When trigonal Hf3ZrN2Te2 (P3m1) is calculated with PBEsol, the formation energy per atom is -1.19 eV/atom. When monoclinic TaNiSi3 (P2/m) is calculated with MACE-MPA-0 (machine-learned potential) (remark: doubtful: it relaxed to a cell whose proportions differ from the given one's by over 8%), the formation energy per atom is -0.24 eV/atom. We ran EV93 on trigonal Ti5Se6Te4 (P-3m1) and found that its calculated band gap is 0.00 eV. When rhombohedral Pt3CuGe6 (R-3m) (under uniaxial strain of +1% in the [0001] direction) is calculated with mBEEF, the calculated band gap is 0.00 eV.